- gaseous Ge2H6⁻, doublet, anion of: digermane: ωB97X-D3(BJ) (remark: the ion is at best metastable) Hirshfeld atomic charge of central Ge -0.10 e, lowest partial atomic charge (Hirshfeld) on a lone hydrogen attached to the central germanium -0.15 e, highest net Hirshfeld charge among H atoms bonded only to the central Ge -0.12 e, Hirshfeld charge on the germyl ligand -0.50 e, Hirshfeld spin population on the central Ge atom 0.36, lowest Hirshfeld spin population among terminal H ligands on the Ge center 0.01
- gaseous GeH(GeH3)⁻, doublet, anion of: (germyl)hydridogermanium: ωB97X-D3(BJ) Hirshfeld atomic charge of central Ge -0.45 e, Hirshfeld charge on the terminal H atom bonded to the central Ge -0.15 e, Hirshfeld charge on the germyl ligand -0.40 e, Hirshfeld spin population on the central Ge atom 0.83, Hirshfeld spin population of the monatomic H ligand on the central Ge 0.03, Hirshfeld spin population on the germyl ligand 0.14
- gaseous GeH(GeH3)⁺, doublet, cation of: (germyl)hydridogermanium: ωB97X-D3(BJ) Hirshfeld atomic charge of central Ge 0.61 e, Hirshfeld charge on the terminal H atom bonded to the central Ge 0.01 e, Hirshfeld charge on the germyl ligand 0.38 e, Hirshfeld spin population on the central Ge atom 0.72, Hirshfeld spin population of the monatomic H ligand on the central Ge 0.06, Hirshfeld spin population on the germyl ligand 0.23